Calculated properties

compound, symmetry, functional, result, experiment
aluminum antimonide AlSb, -, DD-RSH-CAM with spin-orbit coupling, calculated band gap 1.59 eV, "band gap = 1.6 eV (sphalerite, 298 K)"
ScVB3, Cmcm, r2SCAN meta-GGA, formation energy -0.81 eV per atom, -
Ga3PTe3, Cc, r2SCAN meta-GGA, shear modulus G 27 GPa; modulus of elasticity 66 GPa, -
La3AlO6, Cmc21, HSE06 hybrid DFT, volume 15.5 A^3/atom, -